Crystal, Space group, Theory, Remark, Energy of mixing from ScN and ScAs in the Fm-3m structure [meV/atom]
Sc2AsN, P4/mmm, revTPSS, doubtful: it includes the strain energy of another functional's geometry, 537.4